| Compound | Symmetry | Case | Theory | Remark | Work function [eV] |
|---|---|---|---|---|---|
| Y2CuGa (110) | Fm-3m | film 9.9 angstroms in thickness | optB88-vdW | - | 3.67 |
| Y2HfGa2 (100) | P4/mbm | film 7.3 angstroms in thickness | PBEsol | - | 3.10 |
| TiTa5 (001) | P21/m | film 16.0 angstroms in thickness | r²SCAN | - | 3.88 |
| HfCoGe (100) | Pnma | film 16.0 angstroms in thickness | r²SCAN | - | 4.78 |
| Cu5Si (10-10) | P-62m | film 15.2 angstroms in thickness | HSE12s | doubtful | 4.12 |
| TiPtGe2 (010) | Pmc21 | film 19.3 angstroms in thickness | r²SCAN | - | 4.84 |
| Sc2Co3Al | - | (10-10) film, about 9 Å thick (on the ordered crystal's own axes), with Fe for the outermost Co | HSE06 | doubtful | 3.56 |
| ThC | - | (001) thin film, roughly 8 Å in thickness, outermost Th sites occupied by Nb | HSE06 | - | 4.36 |